First-principles data

## the gas-phase dissociative electron attachment e⁻ + AlH3(OH2) → AlH2(OH2)⁻ (as loosely held pieces) + H
ωB97M-V//ωB97X-D3(BJ) results
remark: not checked against measurements
thermochemical threshold energy at 0 K: 2.80 eV

## gas-phase dissociative ionization e⁻ + GeCl3(OiPr) → GeCl3 + OiPr⁺ (rearranged) + 2 e⁻
PBE0-D3(BJ)//ωB97X-D3(BJ) results
remark: not checked against measurements
thermochemical threshold energy at 0 K: 9.16 eV

## gas-phase dissociative ionization e⁻ + SiMe3(NHSiMe3) → SiMe3⁺ + NHSiMe3 + 2 e⁻
CCSD(T)//ωB97X-D3(BJ) results
remark: not checked against measurements
thermochemical threshold energy at 0 K: 11.27 eV

## dissociative electron ionisation of an isolated Zr(O)H molecule giving neutral ZrH, O⁺ and 2 outgoing electrons
CCSD(T)//ωB97X-D3(BJ) results
remark: not checked against measurements; some of this molecule's thresholds have a large triples correction; a ground state's spin is unsure
thermochemical threshold energy at 0 K: 21.67 eV

## gas-phase dissociative ionization e⁻ + B(vinyl) → B⁺ + C2H3 + 2 e⁻
PBE0-D3(BJ)//ωB97X-D3(BJ) results
remark: not checked against measurements
thermochemical threshold energy at 0 K: 12.86 eV

## dissociative electron attachment to gas-phase SiHBr$_{2}$I yielding SiHBrI⁻ + Br
r2SCAN-D4//ωB97X-D3(BJ) results
remark: not checked against measurements
thermochemical threshold energy at 0 K: 1.24 eV

## gas-phase dissociative ionization e⁻ + Si(NMe2)(OEt) → Si(NMe2) + OEt⁺ (rearranged) + 2 e⁻
PBE0-D3(BJ)//ωB97X-D3(BJ) results
remark: not checked against measurements
thermochemical threshold energy at 0 K: 10.71 eV

## O⁺ + CF$_{3}$O⁻ ion-pair channel of gas-phase CF$_{3}$OO under electron impact, parent molecule: trifluoromethylperoxyl radical
ωB97M-V//ωB97X-D3(BJ) results
remark: not checked against measurements; unsure, as CCSD(T) disagrees
thermochemical threshold energy at 0 K: 11.99 eV

## gas-phase dissociative electron attachment e⁻ + SbH2(OiPr) → SbH(OiPr) + H⁻
CCSD(T)//ωB97X-D3(BJ) results
remark: not checked against measurements
thermochemical threshold energy at 0 K: 2.00 eV

## gas-phase dissociative ionization e⁻ + AlH3(py) → AlH2(py) + H⁺ + 2 e⁻, py: pyridine
CCSD(T)//ωB97X-D3(BJ) results
remark: not checked against measurements
thermochemical threshold energy at 0 K: 17.02 eV

## gas-phase ion-pair formation e⁻ + Si(OMe)3(OCH2CF3) → Si(OMe)3⁺ + OCH2CF3⁻ + e⁻
B2GP-PLYP-D3(BJ)//ωB97X-D3(BJ) results
remark: not checked against measurements
thermochemical threshold energy at 0 K: 8.92 eV

## dissociative electron ionisation of an isolated HfCl$_{3}$Br molecule giving neutral HfCl$_{3}$, Br⁺ and 2 outgoing electrons
CCSD(T)//ωB97X-D3(BJ) results
remark: not checked against measurements
thermochemical threshold energy at 0 K: 16.18 eV